Cu2Si (No. 129) was studied in r²SCAN, where its V/N equals 12.7 Å³ per atom.
CuAgHgSiS4 (Pc) was studied in PET-OMat-S (machine-learned potential), where its V/N equals 21.2 Å³ per atom.